BiFO6P2 (space group P2_1/c, No. 14)
functional: r2SCAN+rVV10
theoretical band gap: 5.23 eV